neutral Ni atom interacting with a neutral Pb atom in vacuum, lowest electronic state found, spin-unrestricted | scalar-relativistic CCSD(T) (remark: unlike r2SCAN's) | difference between the numbers of majority- and minority-spin electrons at 1.5 Å: 0.00